First-principles data

Task: estimate the hybrid DFT (HSE06) result for a TaN(001)/a-Al<sub>2</sub>O<sub>3</sub>/TaN(001) stack with 4.8 × 10¹⁴ cm⁻² of additional O (remark: one small model of the interface).
Answer: Bader electron transfer from oxide to electrode per interface area -5.47 per nm²

Task: estimate the DFT (r2SCAN) result for a stack of monoclinic HfO2(010) between TiN(001) electrodes with 7.5 more O per nm² (remark: one small model of the interface).
Answer: Bader electron transfer from oxide to electrode per interface area -8.27 per nm²

Task: estimate the LAK result for a stack of amorphous SiO2 between TiN(001) electrodes with 1.7 more O per nm² (remark: one small model of the interface).
Answer: Bader electron transfer from oxide to electrode per interface area -2.26 per nm²

Q: What does DFT (PBEsol) give for a stack of amorphous HfO2 between TaN(001) electrodes (remark: one small model of the interface)?
A: The Bader electron transfer from oxide to electrode per interface area is -1.05 per nm².

Q: What does LAK give for a stack of monoclinic HfO2(010) between Pt(111) electrodes (remark: one small model of the interface; run without spin)?
A: The Bader electron transfer from oxide to electrode per interface area is 0.54 per nm².

Q: What does LAK give for a-Al<sub>2</sub>O<sub>3</sub> sandwiched between two Mo(110) electrodes (remark: one small model of the interface)?
A: The Bader electron transfer from oxide to electrode per interface area is -2.28 per nm².

Q: What does DFT (r2SCAN) give for a stack of monoclinic HfO2(001) between Ti3AlC(001) electrodes (remark: one small model of the interface)?
A: The Bader electron transfer from oxide to electrode per interface area is -2.74 per nm².

Q: What does DFT (r2SCAN) give for a stack of amorphous Ta2O5 between TiN(001) electrodes with 5.2 more O per nm² (remark: one small model of the interface)?
A: The Bader electron transfer from oxide to electrode per interface area is -5.42 per nm².